Simulation summary

We ran GGA-PBE on orthorhombic Al3P2As (Imm2) (remark: doubtful) and found that its mean electron effective mass is 0.32 m_e. When tetragonal NiCu3 (I4/mmm) (uniaxial strain ε = +1% along [100]) is calculated with PET-MAD-S 1.6 (machine-learned potential), the energy relative to the unstrained cell is 0.394 meV/atom and the uniaxial stress, positive in tension is 1.111 GPa. We ran GGA-PBEsol on rhombohedral VKTe2 (R3m) and found that its density of states within about 0.2 eV of the Fermi level is 0.979 states/eV per atom, its mean Fermi velocity is 1.191 10⁵ m/s, its spin polarisation near the Fermi level is 97.28 % and its largest spin moment on one atom is 1.958 μB. When tetragonal Mn2LaGe2C (P4/mmm) is calculated with GGA-PBE, the formation energy is -0.38 eV/atom. We ran SevenNet-0+D3(BJ) (machine-learned potential) on tetragonal AlScYN3 (I4mm) and found that its lowest optical phonon at the zone centre (negative if imaginary) is -225.3 cm⁻¹. We ran PBE0@PBE on monoclinic Sn2Ge3S2Te3 (Cm) (under uniaxial strain of -2.4% in the [010] direction, other dimensions fixed) and found that its computed smallest direct gap is 1.332 eV. We ran PET-MAD-S 1.6 (machine-learned potential) on monoclinic MoSeTe (C2/m) (remark: doubtful: it includes the strain energy of another functional's geometry) and found that its formation energy is -0.51 eV/atom. We ran r²SCAN on tetragonal Ga2InP3 (I-4m2) and found that its mean electron effective mass is 0.13 m_e.